compound & symmetry & system & method & remark & result \\
\hline
gas-phase ligand exchange Ni(dmap)2 + SiH(CH3)3 → NiH(dmap) + Si(CH3)3(OCH(CH2N(CH3)2)(CH3)) & - & dmap: 1-dimethylamino-2-propoxide & ωB97X-D3(BJ) & - & entropy change of the reaction at 298 K and 1 bar 65.0 J/(mol K); zero-point energy difference (products minus reactants) -10.3 kJ/mol \\
GaAs (F-43m) with Tl on 6.25% of the Ga sites (1.4×10²¹ cm⁻³) & - & periodic array of neutral dopants, at the undoped r2SCAN lattice, no spin-orbit coupling & TASK on r2SCAN geometries & not checked against measurements & rms electron–impurity matrix element times supercell volume at momentum transfer 1.11 Å⁻¹, 0.41 eV from the band edge 43 eV Å³ \\
HfZrO$_{4}$ & Pc & Ta$_{\mathrm{Hf}}$–Sc$_{\mathrm{Hf}}$ center, polar o-phase, (001) planes stacked Hf/Zr/Hf/Zr, q = +1, spin state S = 1/2, local symmetry ~C1 & HSE06 & - & net unpaired spin on all hafnium atoms combined -0.01 electrons; net unpaired spin on all oxygen atoms combined 1.04 electrons; net unpaired spin on all scandium atoms combined -0.01 electrons; net unpaired spin on all tantalum atoms combined 0.00 electrons; net unpaired spin on all zirconium atoms combined -0.02 electrons \\
wurtzite GaN & P63mc & Zn on Ga's site next to interstitial F, charge -1, Cs symmetry, local vibrational mode: the 4th highest of 6, mostly of atoms other than the defect's F, in a phonon gap & r2SCAN & its lab check passed, but had no case like this & ν$_{harm}$ 521 cm-1 \\